tetragonal Mg2ZnN2 in No. 139 by r2SCAN meta-GGA → density 2.97 g cm⁻³, atomization energy per atom 3.57 eV/atom
orthorhombic AgGaI4 in No. 63 by r2SCAN meta-GGA → volume per atom 38.1 Å^3/atom
SrGdMnO4 in I4mm by r2SCAN+U+rVV10 → density 6.77 g cm⁻³, energy above the lowest-energy combination of other phases 46 meV atom⁻¹, DOS at the Fermi level 0.14 per eV per atom
triclinic La4Cu3IrO12 in No. 2 by r2SCAN meta-GGA → volume per atom 12.2 Å^3/atom
tetragonal CaLaAs in No. 139 by r2SCAN+rVV10 → density 5.07 g cm⁻³, energy above the lowest-energy combination of other phases 62 meV atom⁻¹, atomization energy per atom 4.33 eV/atom, DOS at the Fermi level 0.44 per eV per atom
olivine FePO4 in No. 62 by r2SCAN+rVV10 → formation energy from the elements -2.14 eV/atom [experiment: formation enthalpy = -299.6 kcal/mol, or -2.165 eV/atom (heterosite)]
Lu2Hf5O13 in P1 by HSE06 hybrid DFT → computed direct band gap 6.13 eV, density 10.31 g cm⁻³, energy above the lowest-energy combination of other phases 8 meV atom⁻¹
NiO(OH) in Cmc21 by a study of an altermagnet's splitting in HSE06 (with r2SCAN's k-mesh correction) (remark: from a coarse k-mesh) → average altermagnetic spin splitting (HSE06) 0.017 eV
rhombohedral LaLu3O6 in No. 148 by r2SCANh → computed band-gap energy 5.33 eV
rhombohedral ScAlN2 in No. 166 by HSE06 hybrid DFT → computed direct band gap 3.90 eV, density 4.25 g cm⁻³, energy above the lowest-energy combination of other phases 169 meV atom⁻¹
K2PbSnTe4 in I-42m by r2SCAN meta-GGA → formation energy from the elements -0.75 eV/atom
cubic Tl3PS4 in No. 217 by HSE06 hybrid DFT → computed band-gap energy 2.55 eV [experiment: Tl3PS4 (Pnma): band gap = 2.0 eV (from S K emission and absorption edges, error 0.2 eV, X-ray emission and absorption)]
BaCu2O2 in I41/amd by r2SCANh → magnetization M 0.00 μ_B/atom
orthorhombic NaCuTe in No. 62 by DD-r2SCANH with spin-orbit coupling → Eg^dir − Eg (DD-r2SCANH) 0.00 eV
monoclinic Li2AgBiI6 in No. 5 by r2SCAN+rVV10 → formation energy from the elements -0.77 eV/atom
orthorhombic Li2SiAs2 in No. 19 by r2SCAN meta-GGA → computed band-gap energy 1.79 eV